RbPaTiO5 [No. 15] was studied in r²SCAN, where its n(Ti 3d) per atom summed over filled states equals 2.0, its VBM-referenced center of mass of the occupied Ti 3d partial DOS equals -2.32 eV, its n(O 2p) per atom summed over filled states equals 4.8 and its VBM-referenced center of mass of the occupied O 2p partial DOS equals -1.74 eV. Within r²SCAN, MnGa2S4 [No. 121] is found to have a n(Mn 3d) per atom summed over filled states of 5.3, a VBM-referenced center of mass of the occupied Mn 3d partial DOS of -2.63 eV, a n(Ga 4s) per atom summed over filled states of 1.0, a VBM-referenced center of mass of the occupied Ga 4s partial DOS of -7.99 eV, a n(Ga 4p) per atom summed over filled states of 1.7 and a n(S 3p) per atom summed over filled states of 4.7. K2HgBr2Cl2 [No. 55] was studied in r²SCAN+rVV10, where its n(K 3p) per atom summed over filled states equals 6.0, its VBM-referenced center of mass of the occupied K 3p partial DOS equals -11.76 eV, its n(Hg 5d) per atom summed over filled states equals 10, its VBM-referenced center of mass of the occupied Hg 5d partial DOS equals -5.22 eV, its n(Br 4p) per atom summed over filled states equals 5.7 and its VBM-referenced center of mass of the occupied Br 4p partial DOS equals -1.02 eV. MgCu6Al8 [No. 148] was studied in r²SCAN, where its n(Cu 3d) per atom summed over filled states equals 9.7, its occupied Cu 3d band centre relative to E_F equals -4.63 eV, its n(Al 3p) per atom summed over filled states equals 2.5 and its occupied Al 3p band centre relative to E_F equals -4.19 eV. Within r²SCAN, MgCuAl3 [No. 62] is found to have a n(Cu 3d) per atom summed over filled states of 9.7, an occupied Cu 3d band centre relative to E_F of -4.39 eV, a n(Al 3p) per atom summed over filled states of 2.5 and an occupied Al 3p band centre relative to E_F of -3.76 eV. Within r²SCAN, KBC4O8 [Cmcm] is found to have a n(O 2p) per atom summed over filled states of 4.7 and a VBM-referenced center of mass of the occupied O 2p partial DOS of -3.63 eV. Within r²SCAN, Sc3Al [P63/mmc] is found to have a n(Sc 3d) per atom summed over filled states of 1.9, an occupied Sc 3d band centre relative to E_F of -1.13 eV, a n(Al 3p) per atom summed over filled states of 2.8 and an occupied Al 3p band centre relative to E_F of -1.86 eV. Ba2Ag5Al4Ge [No. 38] was studied in r²SCAN, where its n(Ba 5p) per atom summed over filled states equals 6.0, its occupied Ba 5p band centre relative to E_F equals -14.04 eV, its n(Ag 4d) per atom summed over filled states equals 9.8, its occupied Ag 4d band centre relative to E_F equals -5.45 eV, its n(Al 3p) per atom summed over filled states equals 2.7 and its occupied Al 3p band centre relative to E_F equals -3.21 eV. Within r²SCAN, MoFeRuZn [No. 216] is found to have a n(Zn 3d) per atom summed over filled states of 9.9 and an occupied Zn 3d band centre relative to E_F of -7.38 eV. Within r²SCAN, EuNiIO6 [P312] is found to have a n(Eu 5d) per atom summed over filled states of 1.0, an occupied Eu 5d band centre relative to E_F of -4.26 eV, a n(Eu 4f) per atom summed over filled states of 6.3, an occupied Eu 4f band centre relative to E_F of -1.08 eV, a n(Ni 3d) per atom summed over filled states of 8.2 and an occupied Ni 3d band centre relative to E_F of -1.74 eV. La4Al2S [C2/m] was studied in r²SCAN, where its n(La 5d) per atom summed over filled states equals 2.1, its occupied La 5d band centre relative to E_F equals -1.56 eV, its n(La 4f) per atom summed over filled states equals 0.1, its occupied La 4f band centre relative to E_F equals -1.41 eV, its n(Al 3p) per atom summed over filled states equals 2.2 and its occupied Al 3p band centre relative to E_F equals -1.15 eV. Within r²SCAN, Y2IrSe [R-3m] is found to have a n(Y 4d) per atom summed over filled states of 1.9, an occupied Y 4d band centre relative to E_F of -3.03 eV, a n(Ir 5d) per atom summed over filled states of 8.3, an occupied Ir 5d band centre relative to E_F of -2.42 eV, a n(Se 4p) per atom summed over filled states of 4.7 and an occupied Se 4p band centre relative to E_F of -3.93 eV. Sr2YGaCr2O7 [Ima2] was studied in r²SCAN+U, where its n(Cr 3d) per atom summed over filled states equals 4.4, its VBM-referenced center of mass of the occupied Cr 3d partial DOS equals -1.78 eV, its n(O 2p) per atom summed over filled states equals 5.1 and its VBM-referenced center of mass of the occupied O 2p partial DOS equals -3.81 eV. Sr2Pd3In [No. 194] was studied in r²SCAN, where its n(Pd 4d) per atom summed over filled states equals 9.5, its occupied Pd 4d band centre relative to E_F equals -2.88 eV, its n(In 5s) per atom summed over filled states equals 1.4, its occupied In 5s band centre relative to E_F equals -5.73 eV, its n(In 5p) per atom summed over filled states equals 2.4 and its occupied In 5p band centre relative to E_F equals -2.59 eV. Within r²SCAN, ordered RhIn0.25Ga0.75 [No. 139] is found to have a n(Ga 4s) per atom summed over filled states of 1.0, an occupied Ga 4s band centre relative to E_F of -7.97 eV, a n(Ga 4p) per atom summed over filled states of 2.0 and an occupied Ga 4p band centre relative to E_F of -4.58 eV. MgTi2Sn [No. 123] was studied in r²SCAN, where its n(Ti 3d) per atom summed over filled states equals 3.0, its occupied Ti 3d band centre relative to E_F equals -1.38 eV, its n(Sn 5s) per atom summed over filled states equals 1.5, its occupied Sn 5s band centre relative to E_F equals -8.22 eV, its n(Sn 5p) per atom summed over filled states equals 3.6 and its occupied Sn 5p band centre relative to E_F equals -3.12 eV. SrAg2Al [R-3m] was studied in r²SCAN, where its n(Ag 4d) per atom summed over filled states equals 9.8, its occupied Ag 4d band centre relative to E_F equals -5.30 eV, its n(Al 3p) per atom summed over filled states equals 3.0 and its occupied Al 3p band centre relative to E_F equals -2.17 eV. Ca6Tc2N6H [No. 148] was studied in r²SCAN, where its n(Tc 4d) per atom summed over filled states equals 5.3, its occupied Tc 4d band centre relative to E_F equals -4.91 eV, its n(N 2p) per atom summed over filled states equals 4.5, its occupied N 2p band centre relative to E_F equals -4.19 eV, its n(H 1s) per atom summed over filled states equals 1.6 and its occupied H 1s band centre relative to E_F equals -4.50 eV. Rb2PbZrSe4 [No. 10] was studied in r²SCAN+rVV10, where its n(Rb 4p) per atom summed over filled states equals 6.0, its VBM-referenced center of mass of the occupied Rb 4p partial DOS equals -11.53 eV, its n(Pb 6s) per atom summed over filled states equals 1.9, its VBM-referenced center of mass of the occupied Pb 6s partial DOS equals -7.14 eV, its n(Pb 6p) per atom summed over filled states equals 1.6 and its n(Zr 4d) per atom summed over filled states equals 2.6. RuAl12 [No. 204] was studied in r²SCAN, where its n(Ru 4d) per atom summed over filled states equals 7.6, its occupied Ru 4d band centre relative to E_F equals -3.33 eV, its n(Al 3p) per atom summed over filled states equals 2.1 and its occupied Al 3p band centre relative to E_F equals -4.38 eV. Within r²SCAN, Sc2Ni2Ga3 [No. 12] is found to have a n(Sc 3d) per atom summed over filled states of 1.8, an occupied Sc 3d band centre relative to E_F of -1.91 eV, a n(Ni 3d) per atom summed over filled states of 8.8, an occupied Ni 3d band centre relative to E_F of -2.19 eV, a n(Ga 4s) per atom summed over filled states of 1.1 and an occupied Ga 4s band centre relative to E_F of -7.01 eV. Pd3Zn3Al2 [No. 189] was studied in r²SCAN, where its n(Pd 4d) per atom summed over filled states equals 9.4, its occupied Pd 4d band centre relative to E_F equals -3.91 eV, its n(Zn 3d) per atom summed over filled states equals 10, its occupied Zn 3d band centre relative to E_F equals -7.76 eV, its n(Al 3p) per atom summed over filled states equals 2.6 and its occupied Al 3p band centre relative to E_F equals -4.04 eV. Within r²SCAN, La2Mg16In [R3m] is found to have a n(In 5p) per atom summed over filled states of 3.6 and an occupied In 5p band centre relative to E_F of -2.24 eV. Hf2TiNbN [No. 123] was studied in r²SCAN, where its n(Hf 5d) per atom summed over filled states equals 2.9, its occupied Hf 5d band centre relative to E_F equals -2.00 eV, its n(Ti 3d) per atom summed over filled states equals 2.6, its occupied Ti 3d band centre relative to E_F equals -1.87 eV, its n(Nb 4d) per atom summed over filled states equals 4.3 and its occupied Nb 4d band centre relative to E_F equals -1.33 eV.